| Formula | Space group | Case | Method | Remark | γ_surf [J m-2] |
|---|---|---|---|---|---|
| BaCaSi (100) surface | No. 62 | t_film = 16.9 Å | optPBE-vdW | doubtful: it includes the strain energy of another functional's geometry | 0.93 |